HfS2 [P63mc] / PBE+D3(BJ) / formation enthalpy: -1.7 eV atom⁻¹
SnSi3C4 [R3m] / DFT-r2SCAN (remark: doubtful: it includes the strain energy of another functional's geometry) / formation enthalpy: 0.0 eV atom⁻¹